orthorhombic Ca2GeTe3 (No. 71) | PBE0 | isotropic shear modulus μ (Hill approximation): 27.71 GPa | E_Hill: 68.46 GPa | Poisson's ratio (Voigt–Reuss–Hill average): 0.235 | polycrystalline longitudinal sound velocity: 4.071 km/s | aggregate shear-wave velocity VS: 2.395 km/s | elastic-constant Debye temperature TD: 252.4 K
HfTiSi2 (C2) | SevenNet-0 (machine-learned potential) | isotropic shear modulus μ (Hill approximation): 60.31 GPa | E_Hill: 158.7 GPa | excess enthalpy over a mechanical mixture of Cmcm TiSi and Cmcm HfSi: 21.87 meV/atom | Poisson's ratio (Voigt–Reuss–Hill average): 0.316 | polycrystalline longitudinal sound velocity: 5.552 km/s | aggregate shear-wave velocity VS: 2.880 km/s
monoclinic ordered PbS0.25Te0.25Se0.5 (No. 11) | PET-OMAD-S (machine-learned potential) | isotropic shear modulus μ (Hill approximation): 22.40 GPa | E_Hill: 58.00 GPa | max. Γ phonon freq. (computed cell): 184.3 cm^-1 | excess enthalpy over a mechanical mixture of R-3m Pb4SSe3 and R-3m Pb4STe3: 5.157 meV/atom | Poisson's ratio (Voigt–Reuss–Hill average): 0.294 | polycrystalline longitudinal sound velocity: 3.057 km/s
Mo4C3 (R3m) | SevenNet-0 (machine-learned potential) | isotropic shear modulus μ (Hill approximation): 56.34 GPa | E_Hill: 156.6 GPa | C11: 284.4 GPa | C12: 180.8 GPa | C13: 224.6 GPa | C33: 330.3 GPa
orthorhombic Ge2TiSiO8 (No. 47) | rigid-ion Morse (force field) | isotropic shear modulus μ (Hill approximation): 147.7 GPa | E_Hill: 375.6 GPa | max. Γ phonon freq. (computed cell): 971.0 cm^-1 | excess enthalpy over a mechanical mixture of Pmmm GeSiO4 and Pmmm GeTiO4: 9.914 meV/atom | Poisson's ratio (Voigt–Reuss–Hill average): 0.272 | polycrystalline longitudinal sound velocity: 9.571 km/s
cubic Ni6Zn2C (No. 225) | PET-OMat-S (machine-learned potential) | isotropic shear modulus μ (Hill approximation): 76.87 GPa | E_Hill: 201.8 GPa | C11: 258.6 GPa | C12: 139.8 GPa | C44: 91.38 GPa | Poisson's ratio (Voigt–Reuss–Hill average): 0.312
orthorhombic InGa2N2As (No. 44) | PET-OMat-S (machine-learned potential) | isotropic shear modulus μ (Hill approximation): 47.79 GPa | E_Hill: 123.7 GPa | Poisson's ratio (Voigt–Reuss–Hill average): 0.294 | HV (empirical estimate): 7.216 GPa | polycrystalline longitudinal sound velocity: 5.241 km/s | aggregate shear-wave velocity VS: 2.829 km/s
AlAsO4 (Cmmm) | MACE-MPA-0 (machine-learned potential) | isotropic shear modulus μ (Hill approximation): 135.3 GPa | E_Hill: 332.2 GPa | Poisson's ratio (Voigt–Reuss–Hill average): 0.228 | polycrystalline longitudinal sound velocity: 8.836 km/s | aggregate shear-wave velocity VS: 5.246 km/s | elastic-constant Debye temperature TD: 821.2 K
orthorhombic Fr3KBr3Cl (No. 38) | hybrid DFT (HSE06) | isotropic shear modulus μ (Hill approximation): 5.40 GPa | E_Hill: 14.01 GPa | excess enthalpy over a mechanical mixture of Cmmm Fr3KBr4 and Cmmm Fr3KCl4: 5.248 meV/atom | Poisson's ratio (Voigt–Reuss–Hill average): 0.296 | polycrystalline longitudinal sound velocity: 2.083 km/s | aggregate shear-wave velocity VS: 1.121 km/s
Ir5Co (P-62m) | MACE-MPA-0 (machine-learned potential) (remark: not the ground state) | isotropic shear modulus μ (Hill approximation): 157.3 GPa | E_Hill: 409.5 GPa | C11: 630.6 GPa | C12: 251.3 GPa | C13: 216.5 GPa | C33: 496.9 GPa
orthorhombic MnFe3Co2 (No. 65) | PET-OMat-S (machine-learned potential) | isotropic shear modulus μ (Hill approximation): 89.61 GPa | E_Hill: 227.3 GPa | Poisson's ratio (Voigt–Reuss–Hill average): 0.268 | polycrystalline longitudinal sound velocity: 5.875 km/s | aggregate shear-wave velocity VS: 3.306 km/s | elastic-constant Debye temperature TD: 485.3 K
orthorhombic BaSrCo3O5 (No. 44) | rigid-ion Morse (force field) (remark: doubtful: it relaxed to a cell whose proportions differ from the given one's by over 8%) | isotropic shear modulus μ (Hill approximation): 40.66 GPa | E_Hill: 106.8 GPa | max. Γ phonon freq. (computed cell): 599.4 cm^-1 | excess enthalpy over a mechanical mixture of Immm Sr2Co3O5 and Immm Ba2Co3O5: 10.31 meV/atom | Poisson's ratio (Voigt–Reuss–Hill average): 0.314 | polycrystalline longitudinal sound velocity: 5.078 km/s
orthorhombic ordered Cs0.75Rb0.25AuO (No. 44) | MACE-MPA-0 (machine-learned potential) | isotropic shear modulus μ (Hill approximation): 8.99 GPa | E_Hill: 23.88 GPa | max. Γ phonon freq. (computed cell): 486.3 cm^-1 | excess enthalpy over a mechanical mixture of I4/mmm RbAuO and I4/mmm CsAuO: 4.559 meV/atom | Poisson's ratio (Voigt–Reuss–Hill average): 0.329 | polycrystalline longitudinal sound velocity: 2.300 km/s
Pb3SrO4 (Cmmm) | DFT (PBEsol) | isotropic shear modulus μ (Hill approximation): 43.86 GPa | E_Hill: 114.6 GPa | max. Γ phonon freq. (computed cell): 396.4 cm^-1 | Poisson's ratio (Voigt–Reuss–Hill average): 0.306 | polycrystalline longitudinal sound velocity: 4.106 km/s | aggregate shear-wave velocity VS: 2.171 km/s
cubic CaMgYZn (No. 216) | SevenNet-l3i5 (machine-learned potential) | isotropic shear modulus μ (Hill approximation): 17.30 GPa | E_Hill: 44.97 GPa | C11: 53.46 GPa | C12: 29.40 GPa | C44: 22.06 GPa | Poisson's ratio (Voigt–Reuss–Hill average): 0.300
orthorhombic Sc3Au3ZnSn2 (No. 38) | PET-MAD-S 1.6 (machine-learned potential) | isotropic shear modulus μ (Hill approximation): 25.15 GPa | E_Hill: 69.15 GPa | max. Γ phonon freq. (computed cell): 219.3 cm^-1 | Poisson's ratio (Voigt–Reuss–Hill average): 0.375 | polycrystalline longitudinal sound velocity: 3.628 km/s | aggregate shear-wave velocity VS: 1.624 km/s
Mo4Ni3 (P6/mmm) | SevenNet-0 (machine-learned potential) | isotropic shear modulus μ (Hill approximation): 77.86 GPa | E_Hill: 212.2 GPa | C11: 350.6 GPa | C12: 199.6 GPa | C13: 179.3 GPa | C33: 533.3 GPa
trigonal Ru2CoAg (No. 156) | MACE-MPA-0 (machine-learned potential) | isotropic shear modulus μ (Hill approximation): 88.36 GPa | E_Hill: 229.1 GPa | C11: 383.8 GPa | C12: 142.7 GPa | C13: 95.34 GPa | C33: 282.5 GPa
orthorhombic V3BC (No. 63) | MACE-MPA-0 (machine-learned potential) | isotropic shear modulus μ (Hill approximation): 108.9 GPa | E_Hill: 285.5 GPa | max. Γ phonon freq. (computed cell): 541.6 cm^-1 | excess enthalpy over a mechanical mixture of Cmcm V3C2 and Cmcm V3B2: -125.5 meV/atom | Poisson's ratio (Voigt–Reuss–Hill average): 0.311 | polycrystalline longitudinal sound velocity: 8.273 km/s
wolframite-type MgMoO4 (P2/c) | DFT (PBEsol) | isotropic shear modulus μ (Hill approximation): 38.38 GPa | E_Hill: 105.3 GPa | Poisson's ratio (Voigt–Reuss–Hill average): 0.372
tetragonal ZrTiNbSb (No. 139) | PET-OMat-S (machine-learned potential) | isotropic shear modulus μ (Hill approximation): 45.89 GPa | E_Hill: 121.9 GPa | max. Γ phonon freq. (computed cell): 219.5 cm^-1 | excess enthalpy over a mechanical mixture of P4/mmm Ti2NbSb and P4/mmm Zr2NbSb: 30.26 meV/atom | Poisson's ratio (Voigt–Reuss–Hill average): 0.328 | polycrystalline longitudinal sound velocity: 4.926 km/s
Ag5Sn (C2/m) | PET-OMat-S (machine-learned potential) | isotropic shear modulus μ (Hill approximation): 15.51 GPa | E_Hill: 43.71 GPa | Poisson's ratio (Voigt–Reuss–Hill average): 0.409 | polycrystalline longitudinal sound velocity: 3.232 km/s | aggregate shear-wave velocity VS: 1.267 km/s | elastic-constant Debye temperature TD: 160.6 K
rhombohedral Ti6HfCN6 (No. 160) | PET-OMat-S (machine-learned potential) | isotropic shear modulus μ (Hill approximation): 158.7 GPa | E_Hill: 396.3 GPa | C11: 469.6 GPa | C12: 157.0 GPa | C13: 164.6 GPa | C33: 451.4 GPa
monoclinic FeCo2Pt5Ni2 (No. 10) | EAM (force field) | isotropic shear modulus μ (Hill approximation): 58.93 GPa | E_Hill: 162.3 GPa | Poisson's ratio (Voigt–Reuss–Hill average): 0.377 | polycrystalline longitudinal sound velocity: 4.261 km/s | aggregate shear-wave velocity VS: 1.891 km/s | elastic-constant Debye temperature TD: 271.9 K